DFT results

Task: estimate the r²SCAN+rVV10 result for ZrTiTe3 (P-31c).
Answer: total magnetic moment per atom 0.00 μB per atom

Q: What does HSE06 give for Bi2Mg4O9 (P3c1)?
A: The theoretical smallest direct gap is 2.46 eV, the theoretical band-gap energy (incl. SOC) is 2.47 eV, the ρ is 6.37 g cm⁻³ and the energy above the convex hull of competing phases is 36 meV atom⁻¹.